Calculated properties

rev-vdW-DF2 predicts that C2H6(ads) on TiSi2(021) (C49 structure, Si termination, a < c < b) has a d_C–H of the adsorbed species of 1.10 Å and a C–C bond length in the adsorbate of 1.53 Å.